Calculated properties

CH₃C(CH₃)CH₃* dissociation to CH₃C(CH₂)CH₃* + H* over Si-precovered, Si-terminated tetragonal WSi₂(112) (14.5 adatoms/nm²), supercell area of 1.24 nm² by RPBE//rev-vdW-DF2 (remark: the surface itself rearranges; the layer rearranges into a lower form than its reference; an adsorbed state may be short-lived; the search may have missed a lower arrangement of the layer) → E_TS − E_IS, with the adsorbed reactant as initial state 1.81 eV
monoclinic hafnia, Lu_{Hf}-Cuᵢ pair, charge +1, spin 1/2, about C1 symmetry, nucleus: Hf with 7 O at 2.05 to 2.20 Å and 1 Cu at 2.55 Å, 2.55 Å from the atom with the most spin by hybrid DFT (HSE06) (remark: hardly checked against measurements for such a metal; the isotropic part lacks core polarization) → smallest-magnitude principal value of the ¹⁷⁷Hf hyperfine tensor -5.03 MHz, ¹⁷⁷Hf HFC principal value A_ii (second largest in magnitude) -5.37 MHz, principal component of A(¹⁷⁷Hf) with the largest absolute value -6.11 MHz
the transition state of the gas-phase addition Mo((CH3)3CN)2(N(CH3)2)2 + HCl → Mo((CH3)3CNH)((CH3)3CN)(N(CH3)2)2Cl, singlet path by ωB97X-D3(BJ) → distance between the H and Cl atoms of the bond being broken 1.49 Å, H–Cl Mayer BO (bond being broken) 0.66, interatomic distance R(Mo-Cl) of the incipient bond 3.83 Å, Mayer bond order (MBO) of the Mo–Cl bond being formed 0.08, interatomic distance R(H-N) of the incipient bond 1.39 Å, Mayer bond order (MBO) of the H–N bond being formed 0.26
WO(C₆H₆)(ads) → W(C₆H₆)(ads) + O(ads) on the W(110) surface by rev-vdW-DF2 (remark: the barrier may be far too high, as the path may not begin at the reactant's lowest pose) → W-O separation at the saddle point for the dissociating bond 2.87 Å, absolute value of the transition-state imaginary frequency, frozen slab 261 cm-1, net QTAIM charge on the adsorbate in the transition state -2.25 e, ZPVE correction to the forward barrier height -0.04 eV
bare Cu2O(111), Si atom (in Cl4Si2; bonded to 2 Cl and Si, and to O of the surface; one of 2 alike) of reacted Si2Cl6 (split into Cl4Si2 (on Cu and O) and 2 × Cl (on Cu)), coverage 0.81 per nm² by r2SCAN on r2SCAN+rVV10 geometries (remark: another termination may be more stable; the surface is metastable, as it has a lower form; other products may be lower; less sure, as electrons probably drifted into a level that the hole pulls down) → final-state Bader charge of Si, including the core-hole charge 1.53 e, adsorbate Bader electron gain in the core-hole state (overstates charge transfer) 0.45
zinc-blende InP (F-43m), Be on In's site next to P on In's site, charge 0, Cs symmetry, local vibrational mode: the 6th highest of 13 found about its light atoms, mostly of atoms other than the defect's Be and P, in a phonon gap by DFT (r2SCAN) (remark: further local modes may be missing) → proportion of the vibrational mode's kinetic energy localised on the phosphorus neighbour with the greater share among the 2 at 2.28 Å from the defect's phosphorus 0.29, fraction of the mode's kinetic energy on a P atom 2.28 Å from the defect P (smaller fraction of 2 such atoms) 0.27, squared amplitude of the normalized mass-weighted eigenvector on a P atom 2.27 Å from the defect Be 0.06, fractional contribution to the mode kinetic energy from one P neighbor 2.31 Å from the defect's P 0.04, greater of the fractional contributions to the mode kinetic energy from the 2 P neighbours 2.24 Å away from the Be of the defect 0.04, kinetic energy fraction of the mode localized on the smaller contributor of the 2 P neighbors at 2.24 Å from the defect Be 0.03
PF₃-precovered Ru(0001) (2.9 PF₃ per nm²) with adsorbed COOH, supercell area of 1.02 nm² by r2SCAN+rVV10//rev-vdW-DF2 (remark: the same calculation in rev-vdW-DF2 missed its lab check on clean surfaces) → formation energy referenced to gas-phase H₂O, CH₄ and H₂ 1.06 eV, E_ads − E_ads(clean surface), positive if weaker -0.04 eV
atom of molybdenum in place of silicon at the coincidence boundary between the Si-terminated (111) face of CoSi₂ and (0001)-oriented β-Si₃N₄, 1 solute per 0.49 nm², 4:1 surface unit cell match, twist angle 0°, Si₃N₄ strain -1.2% and -1.2% by RPBE (remark: not checked against measurements; an idealized interface, with no sites tried inside the Si3N4; depends on the coverage, as the cell is narrow) → segregation energy at the most stable site, relative to a substitutional site in bulk CoSi₂ (negative = favorable segregation) -0.10 eV
solid Cr(tmeda)(BH4)2, crystal of discrete molecules packed in C2/c, 2 f.u. in the primitive cell by rev-vdW-DF2 (remark: this method missed its lab check on differences between like compounds; probably too high, as the crystal has no thermal expansion or disorder) → sublimation entropy ΔS_sub at 298 K and 1 bar 209 J/(mol K)
rutile germania, point defect Ru_{Ge}, charge +1, spin 3/2, about D2h symmetry, nucleus: O with 3 Ge at 1.87 to 1.92 Å, 4.41 Å from the atom with the most spin, mean of 8 alike by r2SCAN on HSE06 geometries → e²qQ/h for ¹⁷O 7.77 MHz, Voronoi atomic spin population ρ 0.004 electrons
Nb₄N₃ (I4/mmm, #139), point defect Niᵢ by PBEsol on r2SCAN geometries (remark: not checked against measurements) → solution energy of Ni relative to bulk Ni 1.90 eV
CF2 adsorbed on GaN(0001), with three F for every four top Ga atoms, coverage 0.95 per nm², intact by ωB97M-V//r2SCAN+rVV10 (remark: not checked against measurements; the slab has an unscreened polarization field; a bond of the surface opens) → electronic adsorption energy ΔE_ads, exothermic negative -2.00 eV
amorphous Ga-Zn mixed oxide with a molar Ga-to-Zn ratio of 2:1, O atom (bonded to 2 Ga and 1 Zn at 1.84 to 1.91 Å), no defects, quench #8 by HSE06 on r2SCAN geometries (remark: such values missed their lab check; a learned potential made the glass) → NQCC C_Q for ¹⁷O 5.21 MHz
titanium diboride (P6/mmm, #191), point defect Sn_{Ti} by optB86b-vdW on r2SCAN geometries (remark: not checked against measurements; may not be converged with the cell's size) → dissolution energy of Sn with elemental bulk Sn and Ti as reference states 7.70 eV
Ge–Ge bond scission by HF₂⁻ in water for the germanium model cluster Ge(OH)F₂–GeH₃, 3 added explicit waters, c(etchant) = 1 mol/L, along the associative path by ωB97M-V/C-PCM//B3LYP-D4 (remark: this method missed its lab check) → G(reactant complex) − G(separated reactants) at 25 °C 28.6 kJ mol⁻¹, G_rel of the 1st intermediate (adduct, T = 25 °C, referenced to separated reactants) -1.1 kJ mol⁻¹, ΔG(isolated reactants → TS2) at 25 °C (Ge-F formation and 3 H transfers in TS2) 33.9 kJ mol⁻¹, free energy of intermediate 2 (an adduct) with respect to the isolated reactants at 25 °C -4.0 kJ mol⁻¹, Gibbs energy of the third transition state relative to the separated reactants (Ge-Ge breaks and H transfer, 25 °C) 129.5 kJ/mol, Gibbs free energy of intermediate 3 (bond cleaved, new group on the central atom) relative to the separated reactants at 25 °C 104.8 kJ mol⁻¹
β-Si₃N₄(0001) with NH₂ and NH coverages of 6.0 and 6.0 nm⁻², band of the antisymmetric N-H stretch of weakly hydrogen-bonded NH2 bonded to Si (the lower in wavenumber of 2 such; 2 modes per cell) at the reacting site after the step N-H* + HfI4 → N-HfI3* + HI, 1.5 nm² surface cell by rev-vdW-DF2 (remark: the product may have lower forms) → average length of the stretching bonds 1.022 Å
the aqueous cleavage of the Si-Si bond of Si(OH)3-Si(OH)3 (a cluster model of silicon) by water, 3 further explicit waters, in pure water, associative path by PBE0-D3(BJ)/SMD//B3LYP-D4 (remark: this method missed its lab check; in ωB97M-V/SMD it lies below a neighboring minimum, so is no barrier from that side) → G(TS1) − ΣG(isolated reactants) at 25 °C (Si–O bond formation and 2 H transfers) 75.4 kJ mol⁻¹
HfO₂:La (Pca2₁, La on 6.25% of cation sites, 1.56% of O sites vacant for charge balance), dopants filling adjacent (010) cation planes in turn, unclamped Hf₃₀La₂O₆₃ supercell, homogeneous polarization inversion via centrosymmetric Pbcm, O shifting across the cation planes by HSE06 on r2SCAN+rVV10 geometries → calculated band-gap energy (at the transition state) 4.8 eV
GaF3(01-12) at its fivefold site, ligand transfer F* + BBr3 → Br* + BFBr2, which hands Br to a top Ga atom (originally bonded to 5 F), 2.01 nm² cell by RPBE//r2SCAN+rVV10 (remark: r2SCAN+rVV10 missed its lab check on barriers; a lower path may exist; a more strongly bound state lies off this path; the saddle may be that of another motion) → overall energy barrier, desorption included (largest energy rise from any state to any later state) 0.14 eV
wurtzite AlN (P63mc), Mn on Al's site, charge +1, spin 3/2, about Cs symmetry, nucleus: Al with 4 N at 1.87 to 1.94 Å, 3.13 Å from the atom with the most spin by DD-PBE0 on HSE06 geometries (remark: the isotropic part lacks core polarization) → ²⁷Al isotropic hyperfine coupling constant 4.69 MHz, ²⁷Al anisotropic hyperfine constant b (A∥ = a + 2b) 0.83 MHz
gaseous Ta(NEt)I3, name: (ethylimido)triiodotantalum by binary-encounter-Bethe (BEB) theory on G0W0 levels//ωB97X-D3(BJ) (remark: not checked against measurements) → total electron-impact ionization cross section at 70 eV 28.9 Å², total electron-impact ionization cross section at 100 eV 27.0 Å², total electron-impact ionization cross section at 200 eV 20.2 Å², total electron-impact ionization cross section at 500 eV 11.3 Å², total electron-impact ionization cross section at 1000 eV 6.76 Å²
bond scission in SiHI₃* yielding SiHI₂* + I* on Si-terminated HfSi(210) (axes chosen so that b < c < a) by rev-vdW-DF2 (remark: this method missed its lab check; it probably has a faster way to split; further bonds break past the saddle) → E_TS − E(gas-phase reactant) -2.43 eV
the aqueous cleavage of the Si-Br bond of Si(SiH3)3-Br (a cluster model of silicon after a halogen's etch) by F⁻, 4 further explicit waters, etchant at 1 mol/L, associative path by ωB97M-V/C-PCM//B3LYP-D4 (remark: this method missed its lab check; the change with temperature is unreliable; rough, as its top isn't a saddle) → per-bond log10 TST rate (rate in s⁻¹) for 1 M etchant at T = 80 °C 6.6
pristine (111) facet of Ir, ordered monolayer of the alkyne C20H38 (R-C≡CH → RCC* + ½ H2, R = octadecyl), coverage 3.93 molecules nm⁻², 1 per surface cell by BEEF-vdW on rev-vdW-DF2 geometries (remark: this kind of calculation missed its lab check; such changes were mostly too negative) → Φ_coated − Φ_uncoated -1.74 eV
monoclinic zirconium dioxide, Al_{Zr}-Ge_{Zr} pair, q = -3 by DFT (r2SCAN) (remark: such values missed their lab check) → O 1s E_B(defective) − E_B(pristine) in the initial-state picture for an atom 4.5 Å from the defect centre -0.91 eV
dissociation of adsorbed SiH₄ into SiH₃* and H* on Rh(111) bearing 1.3 hexafluoroacetylacetonate per nm², 1.57 nm² cell, hfac: hexafluoroacetylacetonate by harmonic transition-state theory on RPBE//rev-vdW-DF2 (remark: an adsorbed state may be short-lived; only a state on top of the layer, and a chemisorbed one may have been missed; it may split as it lands; no saddle, as the path falls straight to the products; further bonds break past the saddle) → log10 of the forward rate constant in s⁻¹ at 200 °C 13.0, log10 of the forward rate constant in s⁻¹ at 300 °C 13.1, log10 of the forward rate constant in s⁻¹ at 400 °C 13.1
single W adatom on the W/Cu(111) surface alloy with 25% W in the top layer by RPBE (remark: not checked against measurements; the adatom is metastable, as it's lower once it enters or rearranges the surface; it may sink or react before it hops; the adatom is partly embedded, or the surface buckles under it; the added element's arrangement is assumed) → adatom migration barrier for hopping in the most favorable direction 0.493 eV, E_a for exchange with a surface atom 0.808 eV
amorphous HfO2 on monolayer MoS2, S atom (bonded to 3 Mo at 2.35 to 2.37 Å; 3.1 Å from the defect's centre; 1.5 Å into the monolayer MoS2 from the other interface) at an S vacancy (charge -1; spin moment 1 μB; 1.5 Å into the monolayer MoS2 from the interface) in a stack by HSE06 ΔSCF on HSE06+D3(BJ) geometries (remark: atoms' shifts narrowly missed their lab check; one small model of the interface; the mean of any spin-split line) → ΔE_B(S 2p) relative to the mean defect-free monolayer MoS₂ line -0.57 eV
the reaction Hf(NH3)Br3* → HfBr3* + NH3* on Hf/N-terminated HfN(100) by rev-vdW-DF2 → Hf-N separation at the saddle point for the dissociating bond 3.71 Å, absolute value of the transition-state imaginary frequency, frozen slab 187 cm-1, net QTAIM charge on the adsorbate in the transition state -0.73 e, ZPVE correction to the forward barrier height -0.05 eV
hydroxylated (0001) surface of hexagonal La₂O₃ with 10.0 OH groups per square nanometer, band of the antisymmetric C-H stretch of CH3 bonded to Si (6 modes per cell) at the reacting site after the step O-H* + SiMe3(NMe2) → O-SiMe3* + HNMe2, 1.2 nm² surface cell by DFT (PBEsol) (remark: not checked against measurements; one of several forms of this termination; the product may have lower forms) → infrared band strength per cell for out-of-plane polarisation 20 km/mol
O monovacancy near the interface of Al₂O₃-capped, In-terminated InP(001), 1.1 Å into the amorphous Al2O3 from interface 1, the upper cation-terminated (001) face of InP against Al2O3, total charge +1, reaction: H in the O vacancy → the vacancy + H on a nearby anion by HSE06 + transition-state theory with a kT/h prefactor (remark: one path at one site in one model; not checked against measurements) → log10 k_f (k_f in s⁻¹, ZPE-corrected) at 125 °C 1.2, log10 k_f (k_f in s⁻¹, ZPE-corrected) at 400 °C 6.2
rhenium (P6₃/mmc, #194), interstitial N at the I2 stacking fault on (0001) by RPBE on r2SCAN geometries (remark: not checked against measurements) → segregation energy for the most stable site in the planar fault, with negative values meaning binding -0.130 eV